Computed values

Task: estimate the LDA result for Al2NiMo in P4mm, no. 99.
Answer: volume per atom 13.6 Å³ per atom

Task: estimate the MS-PBEl result for HfTiLi in P4/nmm.
Answer: electronic density of states near the Fermi level (within about 0.2 eV) 0.984 states/eV per atom

Q: What does PBEsol give for K3H2F in Immm, no. 71 (at 4.5 GPa)?
A: The frequency of the lowest Γ-point optical mode (negative values denote imaginary frequencies) is 111.1 1/cm, the orientationally averaged electronic relative permittivity εr,∞ is 2.639 and the directionally averaged long-wavelength refractive index is 1.625.

Task: estimate the HSE06 result for In4PtNiCa2 in Amm2, no. 38.
Answer: frequency of the lowest Γ-point optical mode (negative values denote imaginary frequencies) 75.44 1/cm

Q: What does PBEsol give for Pb3Hf2SnO9 in P3m1?
A: The C13 is 86.29 GPa, the C33 is 206.1 GPa, the C44 is 49.11 GPa, the Poisson's ratio (Voigt–Reuss–Hill average) is 0.306, the longitudinal acoustic velocity (polycrystalline average) is 4.761 km/s and the transverse wave speed cT in a polycrystalline solid is 2.518 km/s.

Task: estimate the LDA result for Ruddlesden–Popper Ti2Sr3O7 (-0.8% biaxial strain in the (001) plane).
Answer: energy difference ΔE with respect to the unstrained lattice 1.942 meV atom⁻¹ and half-trace of the in-plane stress tensor (compression negative) -2.909 GPa

Task: estimate the PBEsol result for ordered Sn0.3Si0.7 in I-4m2, no. 119 (at 1 GPa).
Answer: electronic density of states near the Fermi level (within about 0.2 eV) 0.149 states/eV per atom

Q: What does PBEsol give for ScAlSi in I4/mmm (remark: without LO-TO splitting)?
A: The highest-frequency Γ mode without LO–TO splitting is 368 1/cm.